DFT results

Compound  Symmetry  Case  Method  Remark  Result
Ir2Ba  P4_332, No. 212  -  AM05  -  DOS within ~0.4 eV of E_F 0.620 states/eV per atom
MgZnSiO4  C2/m  neutral Zn-on-Mg antisite (site 1 of 2), 28-atom cell, from the pure elements  PET-OMat-S (machine-learned potential)  -  defect formation enthalpy ΔH_f 3.0 eV
PdMoHf2 (110) surface  P4/mmm, No. 123  film thickness 9.3 Å  r2SCAN+SOC  -  DOS within ~0.2 eV of E_F 0.965 states/eV per atom
Ga7MgBa2  P-4m2, No. 115  -  GGA-PBEsol  -  DOS within ~0.4 eV of E_F 0.302 states/eV per atom
Ag2GaBS4  I-4  -  GGA-PBEsol  -  elastic Debye temperature θ_D 279.8 K
Al2CuAg2  R3m, No. 160  neutral copper vacancy (VCu), 35-atom host supercell, chemical potentials taken from the elemental phases  r2SCAN+SOC  doubtful: it includes the strain energy of another functional's geometry  defect formation enthalpy ΔH_f 0.8 eV
Ga2Co  Fm-3m, No. 225  -  PBEsol+DMFT  -  largest local d moment surviving at long times in the paramagnet 0.167 Bohr magnetons; instantaneous d-shell moment (maximum over sites) 1.358 Bohr magnetons; mass enhancement m*/m 1.324
UOs2  P63/mmc  (10-10) surface, 4.7 Å film  HSE  -  computed band-gap energy 0.0 eV
Ga3P2As (010) surface  Cc, No. 9  film thickness 5.8 Å  GGA-PBEsol  -  CBM depth below vacuum 5.0 eV
ordered Sr0.5Ca0.5ZnSn (11-20) surface  P3m1, No. 156  film thickness 4.7 Å  GGA-PBEsol  -  E_surf 0.9 J m-2
Co6BSi2  P-62m, No. 189  -  DFT-LDA  -  magnetic moment 0.3 Bohr magnetons per atom
CdZn2Se2Te  Cm  neutral Se vacancy (next to 1 Cd and 3 Zn), 36-atom cell, from the pure elements  GGA-PBEsol  -  defect formation enthalpy ΔH_f 3.1 eV
CsICl6  R-3m, No. 166  -  GGA-PBEsol  -  computed band-gap energy 2.1 eV
Ni2SrSi2  I4/mmm, No. 139  -  r²SCAN  -  a-axis lattice constant 4.049 Å; unit-cell parameter c 10.21 Å
Ir2Ti3Ge3  P-62m, No. 189  aluminum incorporated on the germanium sublattice (AlGe), 1 of 9 replaced  r2SCAN+D3(BJ)  -  DOS within ~0.4 eV of E_F 0.571 states/eV per atom
GdTaO4  P2/c  (010) surface, 5.5 Å film  GGA-PBEsol  -  IP 7.4 eV
Fe3Co2Pt4  C2/m  (100) surface, 7.9 Å film  GGA-PBEsol  -  DOS within ~0.2 eV of E_F 1.022 states/eV per atom; spin polarization near the Fermi level -52.50 %; maximum spin magnetic moment on a single atom 3.050 Bohr magnetons
La3P2S  P-3m1  -  optB86b-vdW  -  DOS within ~0.2 eV of E_F 0.321 states/eV per atom
Zn2OS  I-42d  (110) surface, 3.5 Å film  r2SCAN+rVV10  -  IP 6.4 eV
Bi2In6Au  P2/m, No. 10  -  r2SCAN+rVV10  -  computed band-gap energy 0.0 eV
Cu5Ge  Cmmm, No. 65  -  r2SCAN-L  doubtful: it includes the strain energy of another functional's geometry  enthalpy of formation 0.0 eV per atom
Sn2InAg7Au2  P3m1, No. 156  neutral indium vacancy (VIn), 48-atom host supercell, chemical potentials taken from the elemental phases  SevenNet-l3i5 (machine-learned potential)  -  defect formation enthalpy ΔH_f 0.1 eV
OsSi2 (001) surface  Cmce, No. 64  film thickness 10.3 Å  r2SCAN+rVV10  -  work function 5.0 eV
PtCo2  C2/m, No. 12  -  PBEsol+DMFT  -  computed band-gap energy 0.0 eV
ordered Sc0.6In0.2Ga0.2N  Imm2, No. 44  -  GGA-PBEsol  -  computed band-gap energy 0.9 eV
Ir6YGe3Si  P-6m2, No. 187  neutral silicon-on-germanium antisite (SiGe), periodic cell with 33 atoms  LAK  -  DOS within ~0.4 eV of E_F 0.316 states/eV per atom
Ag2Cu7Al3  Imm2  neutral Ag-on-Al antisite (next to 2 Ag and 10 Cu), 36-atom cell  r²SCAN  -  DOS within ~0.4 eV of E_F 0.281 states/eV per atom
FePSe  P21/c  Si substituting for P, 1 in 12  HSE  -  computed maximum gap around the Fermi energy 0.423 eV; computed energy gap between occupied and unoccupied states 0.000 eV
VTi2CN2  I4/mmm, No. 139  nickel incorporated on the vanadium sublattice (Ni_V), 1 of 5 replaced  r²SCAN  -  DOS within ~0.4 eV of E_F 0.386 states/eV per atom
Au5Pd6Fe (010) surface  Cmmm, No. 65  film thickness 11.9 Å  SevenNet-0 (machine-learned potential)  -  E_surf 1.1 J m-2
LiHTe  Pmc21  (110) surface, 7.4 Å film  DFT-LDA  -  CBM depth below vacuum 2.7 eV
Al4CuNi  P-3m1, No. 164  -  HSE03  -  computed band-gap energy 0.0 eV